Calculations on KLa2PTe2 (P-3m1, trigonal) with HSE06 yield a theoretical band-gap energy of 1.1 eV.
Calculations on Ba3Ru8O24 (barium ruthenium oxide) (P2/m, monoclinic) with HSE06 yield a theoretical band-gap energy of 1.3 eV.
Calculations on CuP3 (I-42d) with HSEsol yield a theoretical band-gap energy of 1.0 eV.
With HSE06, we obtain for Bi2CdS4 (bismuth cadmium sulfide) (Fd-3m, cubic) a theoretical band-gap energy of 1.5 eV.
With HSE06, we obtain for CuKLiO4P (P32, trigonal) a theoretical band-gap energy of 4.5 eV.
With DD-r2SCANH with spin-orbit coupling, we obtain for BeN3PZn (Cc, monoclinic) a theoretical band-gap energy of 6.4 eV.
With HSE06, we obtain for Cd3Cl2S2 (I213, cubic) a theoretical band-gap energy of 3.4 eV.
Calculations on CsTi4Ru10Al4As2 (I4/mmm) with r2SCAN yield a theoretical band-gap energy of 0.0 eV.